compound & space group & system & experiment & method & remark & result \\
\hline
Cd$_2$InVAs$_4$ & I$\bar{4}$, no. 82 & - & - & DFT-LDA & - & density of states within about 0.4 eV of the Fermi level 0.295 states/eV per atom \\
Cd6S5Se & Cm & neutral Cd vacancy (site 3 of 6), 36-atom cell & - & WC & doubtful: the moment doesn't fit the electron count, so bands are partly filled on this k-mesh & net spin moment of the cell 0.888 μB; largest spin moment on one atom 0.101 μB \\
Ga$_7$P$_2$Sb$_5$ & Cm, no. 8 & Si replacing Ga (site 1 of 7), 1 in every 21 substituted & - & PET-OMat-S (machine-learned potential) & - & substitution energy 0.70 eV \\
BaV$_3$O$_8$ & P2$_1$/m, no. 11 & La replacing Ba, 1 in every 4 substituted & - & r2SCAN+rVV10 & doubtful: it includes the strain energy of another functional's geometry & substitution energy -0.15 eV \\
(110)-oriented L10 CoNi surface & P4/mmm, no. 123 & 8.6 Å slab & - & r2SCAN+SOC & - & density of states within about 0.2 eV of the Fermi level 0.838 states/eV per atom; largest spin moment on one atom 2.103 μB; largest orbital moment on one atom, in size 0.084 μB \\
(110)-oriented MoCo$_2$Al surface & P4/mmm, no. 123 & 9.5 Å slab & - & GGA-PBEsol & - & density of states within about 0.2 eV of the Fermi level 0.892 states/eV per atom \\
chalcopyrite silver aluminium telluride & - & Li replacing Al, 1 in every 8 substituted & - & HSE & - & substitution energy 1.49 eV \\
(010)-oriented SrLa$_5$Ag$_6$ surface & Cmmm, no. 65 & 8.0 Å slab & - & HSE & doubtful: it includes the strain energy of another functional's geometry & surface energy 0.82 J/m² \\
Y2C & - & (11-20) film, about 7 Å thick, with Sc for the outermost Y & - & MGGAC & - & work function 2.87 eV \\
Mg$_2$Sc$_3$Pd$_4$ & - & (0001)-oriented slab, thickness: approx. 9 Å, indexing: ordered cell, substitution: Y for outermost Sc & - & r²SCAN & - & work function 2.57 eV \\
Cd$_8$TeSe$_4$S$_3$ & P3m1, no. 156 & - & - & PET-OMAD-S+D3(BJ) (machine-learned potential) & - & elastic Debye temperature 177.4 K \\
Sn$_3$CuO$_4$ & - & P replacing O (next to 4 Sn) in a sheet, 1 in every 16 substituted & - & DFT-LDA & - & work function 5.01 eV \\
Cs$_2$TlTiBr$_6$ & I4/mmm, no. 139 & I replacing Br, 1 in every 18 substituted & - & GGA-PBEsol & - & lattice constant a 7.983 Å; lattice constant c 11.44 Å; mean distance from the doped site to its nearest neighbour 2.805 Å; change in volume per atom 1.319 % \\
CaMo$_6$Te$_6$ & P$\bar{6}$, no. 174 & neutral Te-site vacancy (site 2 of 2), 26-atom simulation cell, with respect to the elemental phases & - & HSE & doubtful: it includes the strain energy of another functional's geometry & formation energy 2.66 eV \\
Rh$_2$Co$_4$Pt & R3m, no. 160 & - & - & vdW-DF2 & - & net magnetic moment 1.07 μB per atom \\
Mo$_5$S$_7$SeTe$_2$ & Cm, no. 8 & - & - & SOGGA & - & calculated band gap 0.77 eV \\
IrNi4Zn5 & P4/mmm & (110) surface, 4.1 Å film & - & DFT-LDA & doubtful & density of states within about 0.2 eV of the Fermi level 0.599 states/eV per atom \\
(100)-oriented Cs$_2$RhF$_4$Cl$_2$ surface & I4/mmm, no. 139 & 13.8 Å slab & - & BEEF-vdW & - & ionization potential 6.45 eV \\
In$_8$P$_7$N & P3m1, no. 156 & - & - & MACE-MPA-0+D3(BJ) (machine-learned potential) & - & energy of mixing from InN and InP in the P63mc structure 35.70 meV/atom \\
TaNbMo2 & Cmm2 & (010) surface, 9.2 Å film & - & HSE & doubtful: it includes the strain energy of another functional's geometry & surface energy 2.78 J/m² \\
AgCd$_3$PS$_6$ & Cc, no. 9 & neutral Li at an interstitial site, 44-atom simulation cell, with respect to the elemental phases & - & r²SCAN & - & formation energy -0.50 eV \\
manganese mononitride (MnN) & I4/m, no. 87 & - & - & GGA-PBEsol & - & lattice constant a 7.432 Å; lattice constant c 2.995 Å; density 5.537 g/cm³; mean distance to the nearest neighbour 1.796 Å; shortest distance between two atoms 1.796 Å \\
In4Ga3Sb7 & Imm2 & neutral Ga vacancy (site 2 of 3), 28-atom cell, from the pure elements & - & optPBE-vdW & doubtful: it includes the strain energy of another functional's geometry & formation energy 1.67 eV \\
orthorhombic digallium triselenide & - & neutral Se interstitial, simulation box of 45 atoms & undoped Ga2Se3 (β, Cc): band gap = 2.04 eV (77 K, indirect, electroabsorption) & HSE & - & calculated widest gap near the Fermi level 1.070 eV; calculated gap between filled and empty levels 1.070 eV \\
WO3 & Pm-3m & Sn substituting for W, 1 in 8 & - & r2SCAN0 & doubtful & net spin moment of the cell 0.500 μB; largest spin moment on one atom 0.058 μB \\
BaSrBi$_2$Cu$_2$S$_6$ & Amm2, no. 38 & - & - & HSE & doubtful: the k-points may have missed a band edge, or a crossing of bands & calculated band gap 2.53 eV \\
CdZnSiGeAs$_4$ & I$\bar{4}$, no. 82 & - & - & DFT-LDA & - & volume 22.5 Å³ per atom \\
Rb3PtO4 & I4/mmm & neutral Rb vacancy (8-fold site), 32-atom cell & - & r²SCAN & - & density of states within about 0.4 eV of the Fermi level 0.978 states/eV per atom \\
(100)-oriented TiTa surface & Cmmm, no. 65 & 4.6 Å slab & - & SevenNet-0 (machine-learned potential) & - & surface energy 1.79 J/m² \\
germania (GeO$_2$) & Cc, no. 9 & (010) facet, 8.9 Å slab & - & r²SCAN & doubtful: the cells may differ in a second way, such as a distortion that only some of them made, so their differences needn't come from the stated change & surface energy 0.79 J/m² \\
Nb$_2$Cu & - & (001)-oriented slab, t ≈ 9 Å, outermost Nb atoms replaced with Cr & - & v2-sregTM & - & density of states within about 0.2 eV of the Fermi level 0.898 states/eV per atom; spin polarisation near the Fermi level -24.09 %; largest spin moment on one atom 2.369 μB \\
(101)-oriented Sc$_2$RuZn$_2$ surface & I4/mmm, no. 139 & 9.4 Å slab & - & r2SCAN+SOC & - & calculated band gap 0.00 eV \\